Calculated properties

Q: What does r2SCAN give for the (100) surface of KNaSmTaO5 (P4/nmm) (5.7 Å film)?
A: The largest spin moment on one atom is 4.903 μB.

Q: What does LDA+U give for ScNi2AsO6 (R3)?
A: The largest spin moment on one atom is 1.652 μB.

Q: What does HSE06 give for cubic MoCs2Br6 (Fm-3m, #225)?
A: The largest spin moment on one atom is 1.760 μB.

Task: estimate the HISS result for monoclinic Ce2Br5 (P21/m, #11).
Answer: largest spin moment on one atom 1.158 μB

Task: estimate the HSE06 result for the (010) surface plane of monoclinic MnNaRb2O4 (P21/m, #11) (thickness t = 14.9 Å).
Answer: largest spin moment on one atom 1.638 μB

Q: What does r2SCAN+rVV10 give for the (110) surface plane of tetragonal BiMnO4 (I41/amd, #141) (thickness t = 5.1 Å)?
A: The largest spin moment on one atom is 1.519 μB.

Q: What does r2SCAN give for the (001) surface plane of monoclinic VHfO4 (P21/c, #14) (thickness t = 9.7 Å)?
A: The largest spin moment on one atom is 0.827 μB.

Q: What does BEEF-vdW give for tetragonal UCaLiF8 (I-4, #82)?
A: The largest spin moment on one atom is 1.019 μB.

Task: estimate the PBEsol result for Pt substituting for Bi (PtBi) in kusachiite (copper bismuthate) (1 in every 8 substituted) (remark: not the ground state).
Answer: largest spin moment on one atom 0.474 μB

Q: What does PBEsol+SOC give for the (001) surface plane of triclinic CuMg2As2O8 (P-1, #2) (thickness t = 6.2 Å)?
A: The largest spin moment on one atom is 0.595 μB and the largest orbital moment on one atom, in size is 0.094 μB.

Q: What does PBEsol give for a slab model of the (110) surface of Cr2Mg2O7 (thickness ≈ 15 Å, indices referred to the ordered cell, Se substituted for the outermost O)?
A: The largest spin moment on one atom is 1.676 μB.

Task: estimate the PBEsol result for the (101) surface plane of tetragonal Bi2Fe (I4/mcm, #140) (thickness t = 6.5 Å) (remark: doubtful: the result may have an error that comes from the set-up or the analysis).
Answer: largest spin moment on one atom 2.462 μB